| Compound | Symmetry | Case | Method | Result |
|---|---|---|---|---|
| zinc silicon nitride (ZnSiN2) | I-42d | - | DFT-PBEsol | calculated band-gap energy 3.25 eV |
| intermetallic TiRuNiAl | F-43m | at the lattice parameters of TiRuRhAl | DFT-PBEsol | mean density of states in a window of roughly ±0.2 eV centred on EF 0.760 states/eV per atom; mean magnitude of the group velocity on the Fermi surface 3.226 10⁵ m/s; maximum site-projected spin moment 0.000 μ_B |